monoclinic Co4Rb3O8 (C2, #5) by r2SCAN+U → formation energy -1.30 eV/atom